First-principles data

O at the asymmetric 104° grain boundary (2 -3 5)/(-1 0 -1) in MnP-type NiSi, energetically lowest configuration sampled, 3.16 solute atoms per square nanometre
functional: r2SCAN
remark: not checked against measurements; the solute changed the boundary's structure; may depend on the cell's size
segregation energy from its most stable site in bulk NiSi (negative if bound) (mean per solute atom): -2.78 eV